DFT results

| formula | space group | method | result |
|---|---|---|---|
| TaNb5Co2 | I4/mmm | PET-OMat-S (machine-learned potential) | bulk elastic modulus 180 GPa |
| TlHI₂ | I4/mcm | r2SCAN meta-GGA | atomic volume 33.8 Å³ per atom |